With r2SCAN+rVV10, we obtain for N substituting for Se (site 1 of 4) in W2CrSe4Te2 (P3m1) (1 in 16) (remark: doubtful: the moment doesn't fit the electron count, so bands are partly filled on this k-mesh) a total spin magnetic moment of the cell of 10.62 μB and a largest atomic spin magnetic moment of 3.068 μB.

With DFT (LDA), we obtain for a neutral vacancy on the O sublattice in Cs2Sn2O3 (R-3m) (pure-element reservoirs, 28-atom supercell) (remark: doubtful: it includes the strain energy of another functional's geometry) an E_form of 4.08 eV.

With DFT (LDA), we obtain for a (110) slab of molybdenum phosphide (I4_1md) (thickness t = 7.9 Å) a vacuum work function of 4.71 eV.

With DFT (PBEsol), we obtain for V3CrPt12 (Im-3m) a magnetic moment of 0.40 μ_B/atom.

With OFR2, we obtain for a neutral vacancy on the Pd sublattice in PdAu3Al (C2/m) (pure-element reservoirs, 30-atom supercell) (remark: doubtful: it includes the strain energy of another functional's geometry) an E_form of 1.43 eV.

With mBEEF, we obtain for a neutral vacancy on the Ge sublattice (next to 4 Ge, 2 Ta and 2 Ti) in TiTaCu2Ge4 (P4mm) (pure-element reservoirs, 32-atom supercell) (remark: doubtful: it includes the strain energy of another functional's geometry) an E_form of 1.32 eV.

With DFT (r2SCAN), we obtain for a neutral Ti vacancy in HfTiAl4 (F-43m) (48-atom cell) a mean outward displacement of first-shell atoms from the defect site of 0.024 Å and a maximum host-atom displacement Δr_max of 0.037 Å.

With DFT (PBEsol), we obtain for Sc3Sb2Te (C2/m) (remark: doubtful: it relaxed to a cell whose proportions differ from the given one's by over 8%) a formation energy of -1.08 eV atom⁻¹.